Calculated properties

1. Rb4Fe2S5 in P-1: r2SCAN+rVV10 C45 1.6 GPa, C46 -5.1 GPa, C56 -0.1 GPa
2. Cu3Al in I4/mmm: r2SCAN C11 161 GPa, C12 149 GPa, C13 144 GPa, C33 170 GPa, C44 95.3 GPa, C66 107 GPa
3. Ca5Au4Ge in P4/mmm: r2SCAN C11 82.0 GPa, C12 40.7 GPa, C13 41.2 GPa, C33 80.8 GPa, C44 29.1 GPa, C66 26.3 GPa
4. Mg6GaBi in Amm2: r2SCAN C11 70.3 GPa, C12 30.8 GPa, C13 27.2 GPa, C22 66.5 GPa, C23 33.3 GPa, C33 68.6 GPa
5. YF3 in P-3c1: r2SCAN C11 215 GPa, C12 104 GPa, C13 83.0 GPa, C33 265 GPa, C44 51.4 GPa, C14 -2.8 GPa
6. YCoZn in C2/m: r2SCAN C46 11.7 GPa
7. BaZrS3 in Pm-3m: r2SCAN+rVV10 C11 164 GPa, C12 38.6 GPa, C44 34.8 GPa
8. LaRhGeN in P4/nmm: r2SCAN C11 192 GPa, C12 102 GPa, C13 111 GPa, C33 277 GPa, C44 64.5 GPa, C66 77.2 GPa
9. Co2P in Pnma: r2SCAN C44 117 GPa, C55 78.1 GPa, C66 98.3 GPa
10. MnFe2AlC in C2/m: r2SCAN C44 74.1 GPa, C55 78.0 GPa, C66 116 GPa, C15 5.7 GPa, C25 3.8 GPa, C35 8.7 GPa
11. Y3Zn2Al in P4/mmm: r2SCAN C11 98.1 GPa, C12 45.1 GPa, C13 54.2 GPa, C33 92.4 GPa, C44 60.7 GPa, C66 56.6 GPa
12. MgHf4SnC2 in P-6m2: r2SCAN C11 264 GPa, C12 70.7 GPa, C13 53.5 GPa, C33 226 GPa, C44 56.3 GPa